Relaxed structures from a DFT study of the aqueous equilibrium [Ga(C3H4N2)2(H2O)4]³⁺ ⇌ [Ga(C3H4N2)2(OH)(H2O)3]²⁺ + H⁺; ligand, in any protonation state: imidazole

They can include metastable forms and fragments. Learned potentials proposed many of the starting structures.

A dissolved species (6 C, 1 Ga, 13 H, 4 N and 3 O atoms, charge +2, singlet), relaxed in B3LYP-D4 in a continuum of water:
27
pbc="F F F"
Ga 0.526 -0.827 0.346
C -0.201 0.426 -3.535
C 0.209 0.66 -2.251
N 0.074 -0.521 -1.535
C -0.405 -1.446 -2.37
N -0.577 -0.899 -3.579
H -0.258 1.074 -4.405
H 0.583 1.57 -1.793
H -0.624 -2.482 -2.121
C -0.718 2.504 2.46
C -0.185 1.911 1.349
N -0.147 0.542 1.569
C -0.645 0.314 2.787
N -0.993 1.481 3.343
H -0.922 3.544 2.697
H 0.165 2.353 0.421
H -0.754 -0.657 3.264
O 1.446 -2.306 0.891
O 2.234 0.386 0.061
O -1.224 -1.925 0.689
H -1.222 -2.825 0.321
H 2.403 -2.168 0.836
H 2.749 0.563 0.866
H -1.397 1.585 4.273
H -0.93 -1.395 -4.397
H -2.061 -1.519 0.407
H 2.873 0.057 -0.596

A dissolved species (6 C, 1 Ga, 15 H, 4 N and 4 O atoms, charge +2, singlet), relaxed in B3LYP-D4 in a continuum of water:
30
pbc="F F F"
Ga -1.099 0.201 0.14
C 1.459 -0.856 -3.036
C 1.014 -0.981 -1.747
N -0.017 -0.079 -1.55
C -0.192 0.579 -2.694
N 0.685 0.132 -3.607
H 2.241 -1.371 -3.587
H 1.354 -1.645 -0.958
H -0.925 1.36 -2.878
C 2.625 0.226 2.062
C 1.738 0.67 1.12
N 0.544 -0.012 1.287
C 0.707 -0.853 2.307
N 1.951 -0.729 2.793
H 3.655 0.499 2.274
H 1.868 1.417 0.343
H -0.038 -1.54 2.697
O -0.747 2.273 0.179
O -1.437 -1.873 0.302
O -2.751 0.579 -0.658
O -2.157 0.308 1.987
H -2.265 -2.093 0.761
H -1.796 0.876 2.688
H -1.521 2.758 -0.154
H -2.931 -0.025 -1.392
H 2.329 -1.261 3.576
H 0.762 0.475 -4.564
H -3.067 0.614 1.832
H -1.478 -2.339 -0.551
H -0.512 2.689 1.026

A dissolved species (6 C, 1 Ga, 11 H, 4 N and 2 O atoms, charge +2, singlet), relaxed in B3LYP-D4 in a continuum of water:
24
pbc="F F F"
Ga -0.765 -0.257 0.899
C -1.267 1.881 -2.567
C -0.903 0.756 -1.883
N -1.078 1.006 -0.527
C -1.539 2.255 -0.399
N -1.658 2.799 -1.614
H -1.28 2.108 -3.629
H -0.533 -0.199 -2.246
H -1.779 2.757 0.535
C 2.896 -1.77 -0.181
C 1.991 -0.749 -0.105
N 0.847 -1.238 0.513
C 1.06 -2.526 0.803
N 2.286 -2.866 0.395
H 3.903 -1.815 -0.587
H 2.064 0.282 -0.441
H 0.356 -3.197 1.292
O -2.056 -1.379 1.471
O -0.376 0.983 2.376
H -0.395 0.605 3.274
H -2.904 -0.93 1.607
H -1.988 3.747 -1.797
H 2.697 -3.794 0.497
H 0.422 1.542 2.315

A dissolved species (6 C, 1 Ga, 13 H, 4 N and 3 O atoms, charge +2, singlet), relaxed in B3LYP-D4 in a continuum of water:
27
pbc="F F F"
Ga 0.263 0.49 0.895
C -2.739 2.392 -1.208
C -2.101 2.054 -0.046
N -1.012 1.259 -0.37
C -0.994 1.118 -1.697
N -2.025 1.791 -2.223
H -3.621 2.996 -1.399
H -2.333 2.318 0.982
H -0.266 0.55 -2.271
C 1.843 -2.931 -0.822
C 1.488 -1.612 -0.872
N 0.943 -1.265 0.356
C 0.971 -2.353 1.13
N 1.509 -3.367 0.443
H 2.294 -3.588 -1.56
H 1.579 -0.896 -1.683
H 0.616 -2.418 2.156
O 0.72 1.295 2.468
O 1.817 1.375 -0.237
O -1.356 -0.343 1.933
H -2.24 1.843 -3.218
H 1.647 -4.31 0.808
H 1.536 1.809 2.378
H 1.765 2.344 -0.3
H 2.72 1.177 0.067
H -1.148 -0.703 2.812
H -1.878 -1.025 1.477

A dissolved species (6 C, 1 Ga, 15 H, 4 N and 4 O atoms, charge +2, singlet), relaxed in B3LYP-D4 in a continuum of water:
30
pbc="F F F"
Ga -1.11 0.163 0.126
C 1.438 -0.858 -3.068
C 0.95 -1.039 -1.802
N -0.026 -0.086 -1.568
C -0.126 0.656 -2.669
N 0.745 0.214 -3.589
H 2.2 -1.385 -3.635
H 1.226 -1.774 -1.051
H -0.803 1.495 -2.816
C 2.628 0.207 2.017
C 1.746 0.602 1.048
N 0.533 -0.028 1.278
C 0.682 -0.788 2.361
N 1.934 -0.666 2.827
H 3.668 0.464 2.198
H 1.891 1.281 0.214
H -0.081 -1.418 2.812
O -0.768 2.242 0.162
O -1.377 -1.926 0.252
O -2.783 0.478 -0.655
O -2.171 0.284 1.969
H -1.715 -2.242 1.108
H -1.852 0.927 2.625
H -1.56 2.729 -0.122
H -2.837 0.099 -1.544
H 2.303 -1.145 3.647
H 0.868 0.613 -4.519
H -3.103 0.508 1.805
H -2.009 -2.252 -0.412
H -0.489 2.647 1.001

A dissolved species with 12 outer waters (6 C, 1 Ga, 39 H, 4 N and 16 O atoms, charge +2, singlet), relaxed in B3LYP-D4 in a continuum of water:
66
pbc="F F F"
Ga -0.148 -0.091 -0.527
C 1.631 -1.432 -4.114
C 1.261 -1.599 -2.805
N 0.598 -0.46 -2.39
C 0.571 0.376 -3.426
N 1.185 -0.182 -4.482
H 2.163 -2.081 -4.804
H 1.422 -2.442 -2.14
H 0.126 1.368 -3.431
C 3.934 0.11 0.531
C 2.888 0.299 -0.335
N 1.735 -0.17 0.265
C 2.079 -0.631 1.465
N 3.399 -0.479 1.655
H 4.993 0.338 0.446
H 2.882 0.733 -1.33
H 1.403 -1.069 2.194
O 0.222 1.951 -0.728
O -0.347 -2.081 -0.18
O -1.954 0.158 -1.186
O -0.835 0.25 1.367
H -0.422 -2.361 0.769
H -1.14 1.177 1.55
H -0.621 2.443 -0.863
H -1.999 -0.051 -2.131
H 3.921 -0.759 2.507
H 1.301 0.261 -5.413
H -1.566 -0.336 1.692
H -1.12 -2.531 -0.636
H 0.626 2.343 0.096
O 2.931 5.02 1.325
H 2.594 5.867 1.66
H 3.161 5.199 0.399
O 1.133 2.987 1.564
H 1.567 2.301 2.095
H 1.787 3.726 1.487
O -2.456 -3.38 -1.139
H -3.136 -2.736 -0.838
H -2.44 -4.074 -0.437
O -2.912 -1.144 2.399
H -3.436 -1.177 1.562
H -3.178 -0.321 2.876
O 1.536 0.97 -7.041
H 0.72 1.324 -7.43
H 2.15 1.721 -7.044
O -1.646 2.795 1.881
H -0.711 3.092 1.867
H -1.992 2.955 0.974
O -2.22 -5.103 1.03
H -1.62 -5.849 0.881
H -1.7 -4.458 1.563
O -0.916 -2.998 2.297
H -1.623 -2.352 2.533
H -0.314 -3.036 3.055
O -3.28 1.296 3.616
H -2.733 1.885 3.051
H -4.16 1.7 3.626
O -3.912 -1.247 -0.126
H -4.768 -0.902 -0.421
H -3.208 -0.654 -0.537
O 4.89 -1.211 3.944
H 4.849 -2.156 4.162
H 4.618 -0.761 4.76
O -2.413 2.728 -0.768
H -2.933 3.189 -1.442
H -2.42 1.753 -0.999

A dissolved species with 12 outer waters (6 C, 1 Ga, 37 H, 4 N and 15 O atoms, charge +2, singlet), relaxed in B3LYP-D4 in a continuum of water:
63
pbc="F F F"
Ga -0.162 0.362 -0.63
C -0.031 0.539 -4.759
C 0.496 0.204 -3.541
N -0.387 0.628 -2.561
C -1.42 1.206 -3.179
N -1.229 1.169 -4.503
H 0.338 0.386 -5.77
H 1.425 -0.303 -3.295
H -2.287 1.643 -2.691
C -0.438 3.851 1.594
C -0.191 3.171 0.432
N -0.452 1.828 0.654
C -0.845 1.699 1.921
N -0.844 2.902 2.509
H -0.363 4.905 1.846
H 0.149 3.537 -0.532
H -1.117 0.77 2.413
O 0.377 -1.333 -0.062
O 1.766 1.052 -0.797
O -2.129 -0.111 -0.506
H -2.414 -0.814 -1.16
H 1.343 -1.382 0.013
H 2.14 1.278 0.112
H -1.092 3.075 3.482
H -1.882 1.554 -5.215
H -2.465 -0.418 0.392
H 2.402 0.367 -1.151
O -2.935 2.177 -6.491
H -3.809 1.755 -6.511
H -3.126 3.126 -6.41
O 3.746 -1.701 3.214
H 2.946 -1.141 3.379
H 3.404 -2.598 3.081
O -0.255 -3.036 -2.093
H 0.264 -2.734 -2.855
H 0.023 -2.442 -1.347
O -0.422 -1.733 2.455
H -0.268 -2.651 2.721
H -0.128 -1.67 1.502
O 2.832 1.499 1.561
H 2.309 0.979 2.22
H 3.635 0.953 1.415
O 4.763 -0.474 1.018
H 4.459 -1.009 1.797
H 5.728 -0.416 1.093
O -2.755 -1.98 -2.287
H -3.399 -2.618 -1.945
H -1.884 -2.456 -2.281
O -4.351 -3.297 0.889
H -3.756 -3.875 0.385
H -5.055 -3.069 0.261
O -3.008 -1.033 1.8
H -2.148 -1.354 2.159
H -3.489 -1.843 1.515
O 1.554 -0.069 3.423
H 1.216 0.461 4.182
H 0.802 -0.636 3.128
O 3.578 -0.808 -1.44
H 4.046 -0.797 -0.57
H 3.196 -1.696 -1.513
O 0.558 1.539 5.452
H 1.208 1.77 6.134
H -0.165 1.116 5.943
